According to r2SCAN, VIrPtZn (P4mm, tetragonal) has a mean Bader basin volume V$_{Bader}$ of V of 8.9 Å^3, a mean Bader basin volume V$_{Bader}$ of Ir of 18.0 Å^3, a mean Bader basin volume V$_{Bader}$ of Pt of 18.6 Å^3 and a mean Bader basin volume V$_{Bader}$ of Zn of 10.5 Å^3.
At the r2SCAN+U level, Rb$_2$MnU$_3$O$_{11}$ (R$\bar{3}$c, rhombohedral) shows a mean Bader basin volume V$_{Bader}$ of Rb of 23.8 Å^3, a mean Bader basin volume V$_{Bader}$ of Mn of 10.3 Å^3, a mean Bader basin volume V$_{Bader}$ of U of 14.0 Å^3 and a mean Bader basin volume V$_{Bader}$ of O of 14.2 Å^3.